Computed values

dissociation of adsorbed IrCl(CO)3 into adsorbed IrCl(CO)2 and CO on the Al/Ir-terminated IrAl(110) surface bearing 3.9 C2H5 per nm², slab cell with a surface area of 1.02 nm² by harmonic transition-state theory on r²SCAN+rVV10//rev-vdW-DF2 (remark: the same calculation in rev-vdW-DF2 missed its lab check on clean surfaces' barriers; any barrier to entering the layer is left out; may be too fast, as any rise to the separated fragments isn't counted) → log₁₀ of the reaction probability per gas-surface collision at 300 °C, without blocking by the layer 0.0
amorphous ternary oxide containing indium and zinc in a mole ratio of 1 to 3, In atom (bonded to 5 O; to 6 O without the defect; 2.34 Å from the defect) at an O vacancy holding one H (charge -1; as H on metal; the missing O was bonded to 2 In and 2 Zn; nearest metals Zn at 2.1 Å, In at 2.2 Å, In at 2.3 Å, Zn at 2.8 Å and Zn at 3.0 Å) by HSE06 on r²SCAN geometries (remark: such values missed their lab check, which had only other elements; a learned potential made the glass; it may ionize in a larger cell; metals trap two of the electrons, and in HSE06 such forms are almost never as stable as charge +1) → ¹¹⁵In NMR quadrupolar coupling parameter C_Q 271 MHz
isolated Bi adatom on a 1T-PtSe2 monolayer by transition-state theory on PBEsol with r²SCAN+rVV10's prefactor (remark: the same calculation in r2SCAN+rVV10 missed its lab check on barriers; a closer site of lower spin may have been missed; assumes that the spin changes freely along the path) → surface-diffusion hop rate per path, lowest-barrier direction, 25 °C 1.2e+10 s⁻¹, surface-diffusion hop rate per path, lowest-barrier direction, 100 °C 3.6e+10 s⁻¹, surface-diffusion hop rate per path, lowest-barrier direction, 250 °C 1.3e+11 s⁻¹
hydroxylated monoclinic HfO2(001), with 7.6 bridging OH per nm², then modified (OH replaced by F: 0.9 per nm²), recoil ejection of HfF from the surface, 17.99 eV recoil along the outward surface normal applied to HfF as a unit, bridging ligands included, 5 Hf-O and 1 F-Hf surface bonds, Hf 1.75 Å beneath the topmost atom, 1.06 nm² supercell, T = 0 K, single MD trajectory, fragment taken as the kicked atoms with any ligands carried along, less any that detached by r²SCAN molecular dynamics (remark: may be off, as the trajectory didn't conserve energy well) → kinetic energy of the departing fragment along the surface normal at t = 136.3 fs 1.77 eV, kinetic energy of the departing fragment along the surface normal at t = 174.91 fs 1.94 eV, kinetic energy of the departing fragment along the surface normal at t = 212.19 fs 1.55 eV, kinetic energy of the departing fragment along the surface normal at t = 255.49 fs 1.29 eV, kinetic energy of the departing fragment along the surface normal at t = 302.3 fs 1.28 eV, kinetic energy of the departing fragment along the surface normal at t = 355.9 fs 0.88 eV
NH2/NH-terminated β-Si3N4(0001) (6.0 NH2 nm⁻², 6.0 NH nm⁻²), band of the skeletal bend at CH bonded to two C and Ru (mixed with the bend of CH bonded to two C and Ru; skeletal bend at Ru bonded to five C and N; the higher in wavenumber of 2 such; 2 modes per cell) at the reacting site after the step N-H* + RuCp2 → N-Ru(C5H5)* + CpH, 1.5 nm² per periodic cell by rev-vdW-DF2 (remark: such values missed their lab check in r2SCAN+rVV10; the product may have lower forms) → intensity-weighted band center in the harmonic approximation 796 cm⁻¹
non-crystalline Al3O3N, reaction Al-O + HCl → Al-Cl + H-O of one molecule with one Al-O bond, one site selected as typical, initial bond length 1.72 Å, attacked Al linked to 3 O and 1 N, leaving-group O to 3 Al at 109° and 144° to the bond being broken by r²SCAN+rVV10 (remark: this method missed its lab check on reaction energies; a learned potential made the glass; other bonds change too; the search is unsure in glasses with a metal; the molecule falls apart with no barrier; the attacked bond doesn't fully break) → Gibbs free energy of reaction at 25 °C with each gas at 1 bar 3.34 eV, Gibbs free energy of reaction at 400 °C with each gas at 1 bar 3.96 eV, Gibbs free energy of reaction at 900 °C with each gas at 1 bar 4.77 eV
gaseous Ta(NtBu)Br, name: bromo(tert-butylimido)tantalum by CCSD(T)//ωB97X-D3(BJ) (remark: not checked against measurements; a ground state's spin is unsure) → ionisation energy (vertical) 7.05 eV, adiabatic ionisation energy 6.86 eV, EA_v 1.46 eV, electron affinity E(optimized neutral) − E(optimized anion) 1.85 eV
an intermediate of the gas-phase ligand exchange WOCl4 + In(CH3)3 → WO(CH3)Cl3 + In(CH3)2Cl, singlet, with both the old and the new bonds by ωB97X-D3(BJ) → r_In–Cl (bond formed during the reaction) 2.54 angstrom, In–Cl Mayer BO (bond made in the reaction) 0.38
Ge(111), with one H on each top Ge atom, etch step (*Ge)GeCl3 + HF(g) + H2O(g) → *GeH + GeCl3F(g) + H2O(g) (HF breaking the last Ge-Ge back bond, with H2O as the proton's relay), 1.25 nm² cell by HSE06-D3(BJ)//r²SCAN+rVV10 with a ωB97M-V cluster correction (remark: r2SCAN+rVV10 missed its lab check on barriers) → activation energy from the adsorbed state 2.73 eV, E_TS (relative to separated reactants) 2.00 eV, transition-state energy relative to the adsorbed products 1.95 eV
alpha-cristobalite SiO2 (101) surface carrying 4.9 × 10¹⁴ single silanols/cm², band of the wag of CH2 bonded to C and N (mixed with the umbrella of CH3 bonded to C; the lower in wavenumber of 2 such; one mode per cell) at the reacting site after the step O-H* + SiMe3(NEt2) → O-SiMe2(NEt2)* + CH4, 1.6 nm² per periodic cell by r²SCAN+rVV10 (remark: such values missed their lab check in r2SCAN+rVV10; the product may have lower forms) → harmonic frequency ω 1376 cm⁻¹, vibrational wavenumber in the harmonic approximation with hydrogen exchanged for deuterium 1057 cm⁻¹
Si2H6(ads) → SiH3SiH2(ads) + H(ads) on Mo3Si(110) (Si termination, Br precoverage 7.4 nm⁻²), slab cell with a surface area of 1.35 nm² by rev-vdW-DF2 (remark: this method missed its lab check on clean surfaces' barriers; the layer rearranges into a higher form than its reference, and a lower one may exist) → forward activation barrier from the adsorbed reactant 0.90 eV, E_TS relative to the gas-phase reactant 0.60 eV
4H-SiC (space group P63mc), As on Si's site next to Mg on Si's site, 4H polytype, charge 0, spin 1/2, on the quasi-cubic site of Si and the quasi-cubic site of Si, about C1 symmetry, nucleus: C with 4 Si at 1.88 to 1.90 Å, 2.87 Å from the atom with the most spin, the lower in isotropic coupling's size of 2 such by r²SCAN on HSE06 geometries (remark: in a test radical the isotropic part was over 25% off the all-electron value) → isotropic ¹³C hyperfine coupling constant 19.1 MHz, ¹³C anisotropic hyperfine parameter b (A∥ = a + 2b) 7.00 MHz
MoSi2 (space group No. 139), Cd-for-Mo substitution by PBEsol on r²SCAN geometries (remark: not checked against measurements; may not be converged with the cell's size) → Cd impurity formation energy, referenced to bulk Cd and bulk Mo 4.82 eV
amorphous oxide with a metal composition of In:Ga:Zn = 5:1:3, 13 O atoms (those within 4 Å of the defect) at an O vacancy holding one H (charge +1; as H on metal; the missing O was bonded to 2 In and 2 Zn; nearest metals In at 1.9 Å, Zn at 2.0 Å, Zn at 2.4 Å, In at 2.6 Å and Ga at 3.5 Å) by DFT-r2SCAN (remark: not checked against measurements; a learned potential made the glass; without the cell's charged background, about 0.2 eV higher per unit of positive charge) → average O 1s XPS binding-energy shift (initial-state approximation, referenced to the same atoms without the defect) 0.07 eV
surface reaction SiH3SiH_ads → SiH3_ads + SiH_ads at the Si/Ti-terminated (0001) surface of Ti5Si3 by harmonic transition-state theory on r²SCAN+rVV10//rev-vdW-DF2 (remark: the same calculation in rev-vdW-DF2 missed its lab check on barriers; run without spin, with rev-vdW-DF2's change with spin added; the program warned about an electronic state; an earlier saddle may be higher) → lg(k_fwd/s⁻¹) at 200 °C 8.9, lg(k_fwd/s⁻¹) at 300 °C 9.5, lg(k_fwd/s⁻¹) at 400 °C 9.9, base-10 logarithm of the per-site reverse rate constant in s⁻¹ at 300 °C and unit coverages -0.3
reaction Ni(CH2CHCH2)(Cp)* → Ni(cyclo[CCHCHCHCH])(CH2CHCH2)* + H* on Ni/Si-terminated NiSi(111) precovered with 2.6 Si per nm², slab cell with a surface area of 1.16 nm² by harmonic transition-state theory on r²SCAN+rVV10//rev-vdW-DF2 (remark: the same calculation in rev-vdW-DF2 missed its lab check on clean surfaces' barriers; may be too fast, as any rise to the separated fragments isn't counted) → lg(k_fwd/s⁻¹) at 200 °C -0.6, lg(k_fwd/s⁻¹) at 300 °C 1.8, lg(k_fwd/s⁻¹) at 400 °C 3.5, log10 of the reactive sticking probability at 300 °C -0.1